| formula | space group | case | theory | remark | result |
|---|---|---|---|---|---|
| TiSnS4 | C2/m | - | hybrid DFT (HSE06) | - | calculated monolayer energy gap 0.88 eV |
| MgGa$_{2}$SnAs$_{4}$ | I$\bar{4}$2m, no. 121 | missing Ga atom | r2SCAN+rVV10 with HSE06 band edges | further charges may be stable | ZPL energy for hole capture by the -1 charge state 0.80 eV; Franck–Condon relaxation energy on hole trapping by the -1 charge state 0.26 eV; avg. phonon energy (h⁺ capture at q = -1) 18 meV; lower bound on the Huang–Rhys factor S for hole capture in charge state -1 14.9; classical NMP hole-capture barrier (initial charge state -1) 0.28 eV; emission peak energy for radiative hole capture in charge state -1 0.54 eV |
| LiCuO | I4/mmm | Li on Cu's site, in the growth that favours it most | r2SCAN with HSE06 band edges | - | ΔE$_{f}$(q = 0) with the Fermi energy at the VBM 0.36 eV |
| Ba$_{2}$SiSe$_{4}$ | P2$_{1}$/m, no. 11 | (011)-oriented surface, Ba termination above 2 Se, from the bulk band edges | r2SCAN+rVV10 | - | EA 1.97 eV |